{"formula": "PtHg", "sg": "#123", "xc": "r2SCAN", "net magnetic moment μ [μ_B/atom]": 0.00}
{"formula": "Sn2Ta2O7", "sg": "P21", "xc": "r2SCAN", "net magnetic moment μ [μ_B/atom]": 0.00}
{"formula": "YCu₂", "sg": "#74", "xc": "PBEsol", "net magnetic moment μ [μ_B/atom]": 0.00}
{"formula": "Ca3GeN3", "sg": "R-3", "xc": "r2SCAN", "net magnetic moment μ [μ_B/atom]": 0.00}